Cl_O in amorphous In-Zn oxide (In:Zn = 5:1), charge +1, as a chloride ion, with Cl bonded to Zn at 2.34 Å, In at 2.60 Å, In at 2.62 Å, In at 2.83 Å, In at 2.93 Å by DFT-r2SCAN (remark: a learned potential made the glass) -> ω_max of the defect (harmonic, host fixed) 300 1/cm, Bader effective charge of that Cl -0.66 e
TaN (P-6m2), WC-type structure, in tension along [10-10], other stresses relaxed by DFT-r2SCAN -> minimum Ta–N distance at maximum stress among atoms that are neighbors in the unstrained crystal 2.21 angstrom, maximum Ta–N bond length at peak stress (bonds as defined in the unstrained crystal) 2.58 angstrom
B20 RhGe (#198), r2SCAN-optimized geometry by HSE06 + Boltzmann transport with a constant relaxation time (remark: the same calculation in r2SCAN missed its lab check on Hall coefficients for a constant mean free path; the mean Hall coefficient's sign depends on the scattering that is assumed) -> low-field Hall coefficient R0 at T = 295 K 9.57 ×10⁻¹⁰ m³/C
Ta (#136), Ru dissolved by RPBE on r²SCAN geometries (remark: the same calculation in r2SCAN missed its lab check) -> activation energy for interstitial diffusion at equilibrium, referenced to the most stable site 4.18 eV
InAs (#216), CTB on (111), rotation twin, in-plane biaxial strain of −2% by LDA on r²SCAN geometries (remark: not checked against measurements) -> fault energy per unit area 13.0 mJ/m²
SrAu3Al2 (Pnma), r2SCAN structure, axes b < c < a by LAK -> ballistic conductance per unit area across the (111) plane 0.345 ×10¹⁵ S/m²
gaseous Ti(CF3)Cl3 by PBE0-D3(BJ) -> molecular dipole 1.51 D, energy of the highest occupied molecular orbital -9.23 eV, calculated HOMO–LUMO gap 5.38 eV, zero-point energy (ZPE) 46.2 kJ/mol, standard-state entropy at 298 K 423 J/(mol K), wavenumber of the strongest IR-active mode in the harmonic approximation 1125 1/cm
amorphous Al2O3 between Pt(111) electrodes, Al atom (bonded to 5 O at 1.73 to 2.00 Å; 4.1 Å into the amorphous Al2O3 from the electrode's outer plane) in a stack by LAK ΔSCF on r²SCAN geometries (remark: atoms' shifts narrowly missed their lab check; one small model of the interface; the oxide's binding energies are probably too high) -> BE(Al 2p) from the Fermi level after calibration against a single measured line 73.42 eV